First-principles data

| Compound | Symmetry | Case | Theory | Remark | Result |
|---|---|---|---|---|---|
| Si(111):H with one H per top Si | - | etch step (*Si)3SiH + H2O(g) + NH3(g) → (*Si)3Si(OH) + H2(g) + NH3(g) (H2O replacing H, with NH3 as the proton's relay), 1.15 nm² surface cell | rev-vdW-DF2//r²SCAN+rVV10 | not checked against measurements | co-adsorption energy of both molecules before reaction (negative if bound) -0.51 eV; reaction energy (from the separated reactants to the separated products) -0.59 eV; reaction energy (from the separated reactants to the adsorbed products, before desorption) -0.82 eV; desorption energy of both gaseous products 0.23 eV |
| rutile TiO2 with 2 Ti replaced by Ca and 2 oxygen vacancies in a supercell of 8 formula units | - | lowest arrangement found, stress-free, space group Amm2, the ideal rutile cell's axes a ≤ b | DFT-PBEsol | the same calculation in PBEsol on the r2SCAN+rVV10 structure missed its lab check; the rutile cell is probably only metastable; the rutile cell is partly reconstructed; its symmetry isn't settled | optical permittivity along a 4.85; optical permittivity along b 4.85; optical permittivity along c 5.32 |
| bare bixbyite In2O3(111) | - | reaction In* + 3 CF3COOH(g) → In vacancy holding 3 H + In(CF3COO)3(g) at a top In atom (originally bonded to 5 O), 1.78 nm² cell | rev-vdW-DF2//r²SCAN+rVV10 | r2SCAN+rVV10 missed its lab check on which materials etch | overall reaction energy per atom removed -0.65 eV |
| amorphous InGaZnO4 (cooled at 270 K/ps) | - | In atom (bonded to 6 O; 2.79 Å from the defect) at interstitial H (charge +1; as a hydroxyl; nearest metals Ga at 2.5 Å, Ga at 2.6 Å, Ga at 2.7 Å, In at 2.8 Å and Zn at 2.8 Å) | HSE06 on r²SCAN geometries | such values missed their lab check, which had only other elements; a learned potential made the glass | quadrupole coupling C_Q of ¹¹⁵In 143 MHz |
| S at the coincidence boundary between Mo (110) and TiN (001) | - | one solute per 0.84 nm² of interface, lattice-matched at 12:10 surface cells with a 26.2° twist, mismatch strain of -1.9% and -4.1% taken up by TiN | DFT (r2SCAN) | this method missed its lab check; an idealized interface, with no sites tried inside the TiN; the fracture surfaces are metastable | Rice-Wang change in the work of separation per solute atom (negative if embrittling) (solute on the Mo fracture surface) -1.70 eV; change in the work of separation per area (solute on the Mo fracture surface) -0.32 J/m² |
| HfO4Zr | P21 | Si(Hf), atomically ordered alloy, each species in equilibrium with its pure elemental phase | r²SCAN with HSE06 band edges | not checked against measurements | formation energy with Fermi level in mid gap 4.78 eV; most stable charge with Fermi level in mid gap 0.00 e |
| CrB-type NbB | Cmcm | r2SCAN structure, axes c < a < b | DFT-PBEsol | - | mean Fermi velocity 6.66 ×10⁵ m/s |
| Al4Ca | I4/mmm | Ca(i) | DFT (r2SCAN) | - | relaxation volume (180-site supercell) 34.2 Å³; distance from the defect atom to the nearest Ca atom 2.65 Å |
| p(2×2) buckled-dimer model of the bare Si0.5Ge0.5(100) surface | - | recoil ejection of Ge from the surface, kick 25° from the outward normal at a random open azimuth to the Ge atom, which has 2 Ge-Ge and 1 Ge-Si bonds to the surface and is outermost, 1.22 nm² cell at 0 K, one trajectory after a recoil of 6.7 eV | r²SCAN molecular dynamics | - | magnetic moment within the Ge's atomic spheres (at 13.9 fs) 0.00 μB; magnetic moment within the Ge's atomic spheres (at 28.49 fs) 0.00 μB; magnetic moment within the Ge's atomic spheres (at 49.69 fs) 0.38 μB; magnetic moment within the Ge's atomic spheres (at 76.74 fs) 0.59 μB; magnetic moment within the Ge's atomic spheres (at 108.53 fs) 0.67 μB; magnetic moment within the Ge's atomic spheres (at 160.21 fs) 0.72 μB |
| alpha-Al2O3 | - | Zr(Al), +1 charge state, 1 × 10²⁰ defects per cm³, excluding scattering by free carriers, isotropic average | PBEsol (partly with r²SCAN force constants) + T-matrix and Boltzmann transport | the same calculation in r2SCAN missed its lab check on dopants that give free carriers; the defect's scattering is probably a little low | lattice thermal conductivity at 300 K (free paths limited by boundaries to 20 nm) 10.6 W/(m K); lattice thermal conductivity at 300 K (free paths limited by boundaries to 100 nm) 16.0 W/(m K); lattice thermal conductivity at 300 K (free paths limited by boundaries to 1000 nm) 22.4 W/(m K) |
| pristine NiSi(010) in the Pnma setting with b as the smallest lattice parameter | - | surface Ni atom (bonded to H and 4 Si, and to Si of the adsorbate; 0.1 Å below the adsorbate-free surface's top heavy atom) beside reacted SiH2 (split into SiH (on Ni and Si) and H (on Ni)), at a coverage of 0.89/nm² | r²SCAN ΔSCF on r²SCAN+rVV10 geometries | its lab check passed, but had no case like this; the thin slab distorts; the surface is metastable, as it has a lower form; other products may be lower | core-level Ni 2p3/2 binding-energy shift (relative to the substrate's own line) -0.73 eV; initial-state part of the Ni 2p3/2 shift (relative to the substrate's own line) -0.67 eV; final-state (screening) part of the Ni 2p3/2 shift (relative to the substrate's own line) -0.06 eV |
| CSi | P63mc | substitutional P on the Si site at the (4,1) stacking fault on the (0001) plane, 4H polytype, Zhdanov stacking sequence running towards the silicon face, in the +1 charge state | r²SCAN (VASP) | - | Bader charge of P (on the site nearest the fault plane) 2.1 e; shortest P-C distance (on the site nearest the fault plane) 1.819 Å; displacement of P off its site (on the site nearest the fault plane) 0.00 Å; Bader charge of P (far from the fault) 2.1 e; shortest P-C distance (far from the fault) 1.817 Å; displacement of P off its site (far from the fault) 0.00 Å |
| GaN(10-10) with all top-layer Ga and N atoms singly terminated by OH and H, respectively | - | etch step *Ga + *OH + HI(g) → *Ga-I + H2O(g) (HI turning OH into H2O), 0.99 nm² surface cell | r²SCAN+rVV10 | - | highest occupied level of the slab (before the step, relative to vacuum) -6.52 eV; lowest unoccupied level of the slab (before the step, relative to vacuum) -3.64 eV; highest occupied level of the slab (after the step, with any gaseous product gone, relative to vacuum) -6.75 eV; lowest unoccupied level of the slab (after the step, with any gaseous product gone, relative to vacuum) -3.86 eV |
| O2 on the (211) surface of rhodium precovered with 16.9 oxygen atoms per nm² | - | surface cell area 1.07 nm² | RPBE//rev-vdW-DF2 | the same calculation in rev-vdW-DF2 missed its lab check on clean surfaces; the surface itself rearranges; the layer rearranges into a higher form than its reference, and a lower one may exist; the layer has a lower arrangement that the search missed; may include a further rebuilding of the surface; the layer is metastable | adsorption energy (negative if bound) 0.05 eV |
| gas-phase dissociation AlCl2(NC4H8)⁺ → AlCl2 + NC4H8⁺ (rearranged) | - | ligand: pyrrolidino | ωB97M-V//ωB97X-D3(BJ) | not checked against measurements | dissociation energy at 0 K 1.11 eV |
| sinoite (N2OSi2) | - | V(Si), charge -1, spin 1/2, about C1 symmetry, nucleus: O with 2 Si at 1.63 to 1.81 Å, 3.05 Å from the atom with the most spin | DD-PBE0 on HSE06 geometries | this charge is never the stable one | isotropic ¹⁷O hyperfine coupling a -6.46 MHz; axial ¹⁷O hyperfine coupling b (A∥ = a + 2b) -1.93 MHz; quadrupole coupling eQVzz/h of ¹⁷O -6.21 MHz; net spin on the atom (in its Voronoi cell) 0.011 electrons |
| alpha-quartz O2Si | - | Re(Si), overall spin moment 4 μB when the defect charge is -1, 3 μB when it is -2, metastable arrangement when it is -1 | DFT (r2SCAN) | a lower electronic state was found; one vibration describes it poorly; from an extrapolated curve; such values missed their lab check | Huang Rhys factor (charge -2, from the geometry of charge -1) 59 |
| the gas-phase dissociative electron attachment e⁻ + ZnCp2 → ZnCp + Cp⁻ | - | - | B2GP-PLYP-D3(BJ)//ωB97X-D3(BJ) | not checked against measurements | thermochemical threshold energy at 0 K 0.72 eV |
| B-Nb2O5 | C2/c | Sn(Nb) | DD-RSH-CAM | the carriers may be the host's own; a charge may not be stable; this method missed its lab check | transition level above valence band (+1/0) 1.04 eV; transition level below conduction band (+1/0) 3.93 eV |
| O interstitial near the amorphous Al2O3/amorphous InGa3Zn2O8 interface | - | 0.9 Å into the amorphous InGa3Zn2O8 from interface 2, bonded to 1 Al + 1 In + 1 O at charge +2, bonded to 1 Ga + 1 In + 1 Zn at charge -2 | hybrid DFT (HSE06) | one site in one model; this method missed its lab check | isotropic O-17 hyperfine coupling of the atom with the most spin (charge state +1) -60.4 MHz |
| Au | Fm-3m | N substituting for Au in an off-center position | DFT-PBEsol | not checked against measurements | formation energy relative to that of N's most stable site 0.37 eV |
| amorphous Si3N4 with surface densities of 4.3 NH2 and 4.3 NH per nm² | - | reaction NH2* + OctSH → C8H17S* + NH3 (OctSH = 1-octanethiol), supercell area 2.33 nm², p_gas = 10 Pa | transition-state theory on rev-vdW-DF2//r²SCAN+rVV10 | not checked against measurements; its edge-sharing tetrahedra may be unusually reactive; one patch of a glass that a learned potential made; the slab has a lower form | Arrhenius activation energy of desorption of the gaseous product (250 °C) 0.38 eV; log10 of the rate constant of desorption of the gaseous product in s⁻¹ (250 °C) 11.1 |
| reaction 2 MoOCl4(g) + 7 SiH2I2(g) → MoSi2(s) + MoO2Cl2(g) + 3/2 SiCl4(g) + 7/2 SiI4(g) + 7 H2(g) | - | - | optB88-vdW//rev-vdW-DF2 | this method missed its lab check, putting depositions too far uphill | electronic reaction energy -4.82 eV; reaction free energy with each gas at 1 bar (200 °C) -6.33 eV; reaction free energy with each gas at 1 bar (300 °C) -6.60 eV; reaction free energy with each gas at 1 bar (400 °C) -6.88 eV |
| a 3-layer stack of WS2 in AbA CaC AbA stacking | - | sites lettered from the bottom, anions in capitals, in an applied vertical field D/ε0, positive upward, atoms held fixed, steps are vacuum above minus below, without the applied field's own drop | HSE06 on r²SCAN+rVV10 geometries | not checked against measurements | electrostatic potential step at -2 V/nm -3024.4 mV; electrostatic potential step at 0 V/nm 0.0 mV; electrostatic potential step at 2 V/nm 3024.3 mV |
| gaseous SiF3(Me-amd) | - | name: (N,N'-dimethylacetamidinato)trifluorosilane | r²SCAN-D4//ωB97X-D3(BJ) | not checked against measurements; the ion is at best metastable | anion vertical detachment energy 1.36 eV |
| boron-doped amorphous silica (4 B per 15 Si, Si30B8O72 supercell) | - | reaction B-O + H2O → B-OH + H-O of one molecule with one B-O bond, post-reaction structure for one representative 1.36 Å bond, target B linked to 3 O, leaving-group O linked to 1 B and 1 Si at 150° to that bond | r²SCAN+rVV10 | the glass is a bond-switching model | Bader charge of the attacked B 2.42 e; Bader charge of the leaving O -1.50 e; Bader charge of the molecule's O -1.43 e; Bader charge of the transferred H 0.68 e |
| AlN, layered hexagonal, buckling suppressed by constraint, cation-site dopants Ca (8.33%) and Si (8.33%) | - | wz (0001) in-plane lattice, ε∥ = -1%, 1 SQS, Al40Ca4Si4N48 | r²SCAN+rVV10 | not checked against measurements | lattice constant a 3.109 Å; lattice constant c 4.554 Å |
| gaseous InMe2(OSiMe3)⁻ | - | doublet, anion of: dimethyl(trimethylsiloxo)indium | ωB97X-D3(BJ) | - | Hirshfeld charge on the In atom 0.22 e; least positive Hirshfeld charge on one methyl ligand -0.33 e; most positive Hirshfeld charge on one methyl ligand -0.32 e; Hirshfeld charge on the trimethylsiloxo ligand -0.57 e; Hirshfeld spin population on the In atom 0.71; Hirshfeld spin population on each methyl ligand 0.11 |
| isolated slab with 8 metal-atom layers built from bulk ferroelectric Pca21 HfO2 in the (011) orientation | - | polar c axis, 1×2 supercell, 3 F⁻ adsorbed on the positive surface and as many O replaced by F on the negative surface per 74 Å² cell | r²SCAN+rVV10 | not checked against measurements; includes the effect of the field from its faces' net charge; it may have no barrier to the lower form; rough, as the bare film leaves this phase; only metastable | energy change from the bare film (per pair of charges put on the faces, taking up HF and giving off H2O, negative if favorable) -2.419 eV |
| Ga-Zn-O in the amorphous phase (Ga:Zn at. ratio 1:5) | - | Zn atom (bonded to 4 O; to 3 O without the defect; 2.67 Å from the defect) at an O vacancy (charge +2; the missing O was bonded to 1 Ga and 2 Zn; nearest metals Zn at 2.3 Å, Zn at 2.6 Å, Zn at 2.7 Å, Zn at 2.7 Å and Ga at 3.1 Å) | HSE06 on r²SCAN geometries | such values missed their lab check; a learned potential made the glass; includes a lasting rearrangement of the glass | quadrupole coupling C_Q of ⁶⁷Zn 25.5 MHz |
| gas-phase dissociative electron attachment e⁻ + ZnMe(OiPr) → Zn(OiPr) + CH3⁻ | - | - | CCSD(T)//ωB97X-D3(BJ) | not checked against measurements | thermochemical threshold energy at 0 K 3.23 eV |
| CaZn11 | I41/amd | DFT-r2SCAN optimised crystal structure | DFT-PBEsol | - | mean Fermi velocity 8.38 ×10⁵ m/s |